compound; symmetry; case; method; net magnetization [μ_B/atom]
NaLiMnI3Br; P1; -; r²SCAN; 0.71
Ti5Co6Zn; Immm; (001) surface, 12.4 Å film; PBEsol; 0.00
Eu2Zn4Si3Ge; Amm2, #38; -; PBEsol+D3(BJ)+U; 1.40
Ag2FeCuAs2O8; P-4, #81; -; optB86b-vdW; 0.31
RuCoPbO6; P312; -; r²SCAN; 0.13
Mn6Co5Pt; Immm; (001) surface, 12.1 Å film; PBEsol; 2.08
NiV2F12; P-1, #2; two-dimensional structure, 2L; HSE06; 0.13
MnAu2Ag; I-4m2; -; PBEsol; 1.05
Y3Fe4Ga4; I-43m, #217; -; r²SCAN; 0.73
Ce2Fe2O3S2; I4/mmm, #139; (1 0 0) slab, d_slab = 5.8 Å; PBEsol; 0.55
V2Ti2O7; P-1, #2; (0 1 0) slab, d_slab = 5.0 Å; HSEsol; 0.36
FePt2Ni2; R3m, #160; (11-20) slab, d_slab = 5.3 Å; optB88-vdW; 1.01